- orthorhombic BaTiMnBi₂O (Pmmm): DFT (PBEsol) (remark: doubtful: it relaxed to a cell whose proportions differ from the given one's by over 8%) longitudinal acoustic velocity (polycrystalline average) 3.528 km/s, polycrystalline transverse sound velocity 1.860 km/s, Debye temperature from elastic wave velocities 218.2 K
- MoNb2N3 (Cm): DFT (PBEsol) longitudinal acoustic velocity (polycrystalline average) 8.635 km/s, polycrystalline transverse sound velocity 5.035 km/s, Debye temperature from elastic wave velocities 762.0 K